Computed values

Compound	Symmetry	Theory	Result
tetragonal MgNi2Cu	No. 139	DFT-r2SCAN	Ni 3d PDOS at E_F (states/eV/Ni atom) 0.76; Cu 3d PDOS at E_F (states/eV/Cu atom) 0.16
La2AgZn6	Fm-3m	DFT-r2SCAN	La 5d PDOS at E_F (states/eV/La atom) 2.02; La 4f PDOS at E_F (states/eV/La atom) 0.13; Ag 4d PDOS at E_F (states/eV/Ag atom) 0.058; Zn 3d PDOS at E_F (states/eV/Zn atom) 0.014
orthorhombic Sr2Rh3Bi4	No. 69	r2SCAN+rVV10	Sr 4d PDOS at E_F (states/eV/Sr atom) 0.16; Rh 4d PDOS at E_F (states/eV/Rh atom) 0.60; Bi 6s PDOS at E_F (states/eV/Bi atom) 0.019; Bi 6p PDOS at E_F (states/eV/Bi atom) 0.32
orthorhombic Ca2AgAu2Zn	No. 72	DFT-r2SCAN	Ca 3d PDOS at E_F (states/eV/Ca atom) 0.52; Ag 4d PDOS at E_F (states/eV/Ag atom) 0.041; Au 5d PDOS at E_F (states/eV/Au atom) 0.053; Zn 3d PDOS at E_F (states/eV/Zn atom) 0.005
monoclinic La8CoRhPd2	No. 10	DFT-r2SCAN	La 5d PDOS at E_F (states/eV/La atom) 0.88; La 4f PDOS at E_F (states/eV/La atom) 0.085; Co 3d PDOS at E_F (states/eV/Co atom) 0.25; Rh 4d PDOS at E_F (states/eV/Rh atom) 0.12; Pd 4d PDOS at E_F (states/eV/Pd atom) 0.10
tetragonal Pt2AgAu	No. 99	DFT-r2SCAN	Pt 5d PDOS at E_F (states/eV/Pt atom) 1.24; Ag 4d PDOS at E_F (states/eV/Ag atom) 0.085; Au 5d PDOS at E_F (states/eV/Au atom) 0.13
Zr2NbIn	P4/mmm	DFT-r2SCAN	Zr 4d PDOS at E_F (states/eV/Zr atom) 0.74; Nb 4d PDOS at E_F (states/eV/Nb atom) 0.98; In 5s PDOS at E_F (states/eV/In atom) 0.014; In 5p PDOS at E_F (states/eV/In atom) 0.29
hexagonal Y6WTe2	No. 189	r2SCAN+rVV10	Y 4d PDOS at E_F (states/eV/Y atom) 0.93; W 5d PDOS at E_F (states/eV/W atom) 0.75; Te 5s PDOS at E_F (states/eV/Te atom) 0.011; Te 5p PDOS at E_F (states/eV/Te atom) 0.088
orthorhombic ScPtGaGe	No. 38	DFT-r2SCAN	Sc 3d PDOS at E_F (states/eV/Sc atom) 0.67; Pt 5d PDOS at E_F (states/eV/Pt atom) 0.28; Ga 4s PDOS at E_F (states/eV/Ga atom) 0.096; Ga 4p PDOS at E_F (states/eV/Ga atom) 0.20; Ge 4s PDOS at E_F (states/eV/Ge atom) 0.086; Ge 4p PDOS at E_F (states/eV/Ge atom) 0.17
cubic Sr4As3	No. 220	r2SCAN+rVV10	Sr 4d PDOS at E_F (states/eV/Sr atom) 0.32; As 4s PDOS at E_F (states/eV/As atom) 0.007; As 4p PDOS at E_F (states/eV/As atom) 1.59
Ba3Ni4As4	Pmmm	DFT-r2SCAN	Ba 5d PDOS at E_F (states/eV/Ba atom) 0.22; Ni 3d PDOS at E_F (states/eV/Ni atom) 0.68; As 4s PDOS at E_F (states/eV/As atom) 0.017; As 4p PDOS at E_F (states/eV/As atom) 0.36
tetragonal Co2TiGa	No. 123	DFT-r2SCAN	Co 3d PDOS at E_F (states/eV/Co atom) 0.20; Ti 3d PDOS at E_F (states/eV/Ti atom) 0.38; Ga 4s PDOS at E_F (states/eV/Ga atom) 0.025; Ga 4p PDOS at E_F (states/eV/Ga atom) 0.11
trigonal Nb10Sn7	No. 162	DFT-r2SCAN	Nb 4d PDOS at E_F (states/eV/Nb atom) 1.01; Sn 5s PDOS at E_F (states/eV/Sn atom) 0.013; Sn 5p PDOS at E_F (states/eV/Sn atom) 0.11
tetragonal Y5NiRu4	No. 123	DFT-r2SCAN	Y 4d PDOS at E_F (states/eV/Y atom) 0.33; Ni 3d PDOS at E_F (states/eV/Ni atom) 0.24; Ru 4d PDOS at E_F (states/eV/Ru atom) 0.44
orthorhombic CaSn3S4	No. 65	DFT-r2SCAN	Ca 3d PDOS at E_F (states/eV/Ca atom) 0.001; Sn 5s PDOS at E_F (states/eV/Sn atom) 0.001; Sn 5p PDOS at E_F (states/eV/Sn atom) 0.006; S 3p PDOS at E_F (states/eV/S atom) 0.001
monoclinic YBi4S7	No. 8	r2SCAN+rVV10	Y 4d PDOS at E_F (states/eV/Y atom) 0.040; Bi 6s PDOS at E_F (states/eV/Bi atom) 0.005; Bi 6p PDOS at E_F (states/eV/Bi atom) 0.48; S 3p PDOS at E_F (states/eV/S atom) 0.055
tetragonal SrLa2B18	No. 123	DFT-r2SCAN	Sr 4d PDOS at E_F (states/eV/Sr atom) 0.13; La 5d PDOS at E_F (states/eV/La atom) 0.29; La 4f PDOS at E_F (states/eV/La atom) 0.14; B 2p PDOS at E_F (states/eV/B atom) 0.052
hexagonal YZr2Al6	No. 191	DFT-r2SCAN	Y 4d PDOS at E_F (states/eV/Y atom) 0.41; Zr 4d PDOS at E_F (states/eV/Zr atom) 0.73; Al 3p PDOS at E_F (states/eV/Al atom) 0.12
rhombohedral Ba2Pt6GeAs	No. 166	DFT-r2SCAN	Ba 5d PDOS at E_F (states/eV/Ba atom) 0.28; Pt 5d PDOS at E_F (states/eV/Pt atom) 0.30; Ge 4s PDOS at E_F (states/eV/Ge atom) 0.076; Ge 4p PDOS at E_F (states/eV/Ge atom) 0.40; As 4s PDOS at E_F (states/eV/As atom) 0.095; As 4p PDOS at E_F (states/eV/As atom) 0.16
triclinic V2W4Mo	No. 1	DFT-r2SCAN	V 3d PDOS at E_F (states/eV/V atom) 0.56; W 5d PDOS at E_F (states/eV/W atom) 0.27; Mo 4d PDOS at E_F (states/eV/Mo atom) 0.28
TiCo2Sn2	Pmmn	DFT-r2SCAN	Ti 3d PDOS at E_F (states/eV/Ti atom) 0.41; Co 3d PDOS at E_F (states/eV/Co atom) 0.30; Sn 5s PDOS at E_F (states/eV/Sn atom) 0.015; Sn 5p PDOS at E_F (states/eV/Sn atom) 0.15
Sc2ZnSn2	P4/mbm	DFT-r2SCAN	Sc 3d PDOS at E_F (states/eV/Sc atom) 0.65; Zn 3d PDOS at E_F (states/eV/Zn atom) 0.010; Sn 5s PDOS at E_F (states/eV/Sn atom) 0.009; Sn 5p PDOS at E_F (states/eV/Sn atom) 0.17
monoclinic ScZn11Ge	No. 12	DFT-r2SCAN	Sc 3d PDOS at E_F (states/eV/Sc atom) 0.80; Zn 3d PDOS at E_F (states/eV/Zn atom) 0.007; Ge 4s PDOS at E_F (states/eV/Ge atom) 0.075; Ge 4p PDOS at E_F (states/eV/Ge atom) 0.22
tetragonal SrMgAgSi2	No. 119	DFT-r2SCAN	Sr 4d PDOS at E_F (states/eV/Sr atom) 0.18; Ag 4d PDOS at E_F (states/eV/Ag atom) 0.053; Si 3p PDOS at E_F (states/eV/Si atom) 0.32